{"compound": "atomic Ni adsorbed on Ni/Si-terminated NiSi(111)", "method": "rev-vdW-DF2", "minimum adsorbate–surface Ni–Si distance [angstrom]": 2.20, "shortest nickel-nickel bond from adsorbate to surface [angstrom]": 2.44}